First-principles data

MgBe3Se4 (space group P-43m), +3% biaxial strain in the (001) plane, other dimensions held by HSE06 → computed energy band gap 3.58 eV
MgNb2S4 (space group Pnnm, orthorhombic) by PBEsol → computed energy band gap 0.43 eV
Fe5Ni6Ge (space group C2/m, monoclinic) by HSE06 → computed energy band gap 0.00 eV
In4P2BiSb (space group Pm, monoclinic), Pm order with 50% unlike pairs by PBEsol → computed energy band gap 0.00 eV
ZrW2NbC4 (space group C2/m, monoclinic), +2.4% biaxial strain in the (001) plane by AM05 → computed energy band gap 0.00 eV
NaCrS2 (space group P-3m1, trigonal), on the lattice of NaRhS2 by LDA → computed energy band gap 0.79 eV
CS2 (space group Cmce) by CAM-B3LYP → computed energy band gap 7.06 eV
B19 WIr by SCAN → computed energy band gap 0.00 eV